| compound | system | functional | remark | result |
|---|---|---|---|---|
| Mg at the Σ = 9 (221)[1-10] symmetric tilt grain boundary in fcc Cu | substituting for Cu, 2.61 solute atoms per nm² | r2SCAN meta-GGA | - | minimum Mg-Cu internuclear distance 2.43 angstrom; Bader-analysis charge state of the magnesium solute (negative = electrons gained) 1.59 e; additional expansion perpendicular to the boundary plane vs. the clean boundary 0.07 angstrom |
| Mg_Al substitution at the (101)[010] STGB in θ-CuAl2 | 1.08 solute atoms per nm² | r2SCAN meta-GGA | a lower structure of the clean boundary exists | minimum Mg-Cu internuclear distance 2.66 angstrom; minimum Mg-Al internuclear distance 2.98 angstrom; additional expansion perpendicular to the boundary plane vs. the clean boundary 0.02 angstrom |